Computed values

When the aqueous Ti(OH)2F-OTi(OH)3 + HF + H3O⁺ reaction (Ti–O cleavage, TiO2 cluster model) (3 further explicit waters, etchant at 1 mol/L, its parts already together, a path on which the metal first binds the new group) is calculated with ωB97M-V/SMD//B3LYP-D4 (remark: this method missed its lab check; the change with temperature is unreliable; the metal has fewer neighbors than in many solids, so may react far more easily than its film; the metal may hold too few waters; ωB97M-V's barriers on metals are below measured ones; forms with a further bridge, which can be much lower, were left out), the Gibbs energy barrier at 80 °C (largest rise from the reactants or any minimum reached first) is 55.4 kJ/mol and the log10 of the Eyring rate per bond in s⁻¹ (80 °C, 1 mol/L of preassociated etchant) is 4.7.